crystal	case	functional	remark	nuclear quadrupole coupling constant C_Q of ⁶⁷Zn [MHz]
low-density a-InGaZnO4 model with ρ = 5.24 g·cm⁻³	Zn atom (bonded to 4 O; 2.71 Å from the defect) at an O vacancy holding one H (charge +1; as H on metal; the missing O was bonded to 1 In, 1 Ga and 1 Zn; nearest metals Zn at 1.9 Å, In at 2.2 Å, Zn at 2.7 Å, Ga at 2.9 Å and In at 3.2 Å)	HSE06 on r2SCAN geometries	such values missed their lab check; a learned potential made the glass	21.3